ordered GaP0.2As0.8 (space group No. 119)
functional: GFN1-xTB (tight binding)
shear modulus (Hill average): 30.75 GPa
Young's modulus (Hill average): 78.50 GPa
elastic constant C11: 104.2 GPa
elastic constant C12: 27.04 GPa
elastic constant C13: 43.97 GPa
elastic constant C33: 87.65 GPa

Zr2CO (space group No. 51)
functional: SevenNet-0 (machine-learned potential)
shear modulus (Hill average): 69.97 GPa
Young's modulus (Hill average): 183.7 GPa
Poisson's ratio (Hill average): 0.312
longitudinal speed of sound in a polycrystal: 6.140 km/s
transverse speed of sound in a polycrystal: 3.207 km/s
elastic Debye temperature: 456.1 K

RhNiAl2 (space group No. 51)
functional: SevenNet-l3i5 (machine-learned potential)
shear modulus (Hill average): 40.78 GPa
Young's modulus (Hill average): 114.0 GPa
energy relative to the P4/mmm structure: -21.56 meV/atom
Poisson's ratio (Hill average): 0.397
longitudinal speed of sound in a polycrystal: 5.898 km/s
transverse speed of sound in a polycrystal: 2.436 km/s

Sn4STe3 (space group R-3m)
functional: DFT-PBEsol
shear modulus (Hill average): 30.06 GPa
Young's modulus (Hill average): 75.17 GPa
elastic constant C11: 89.53 GPa
elastic constant C12: 25.40 GPa
elastic constant C13: 38.30 GPa
elastic constant C33: 68.90 GPa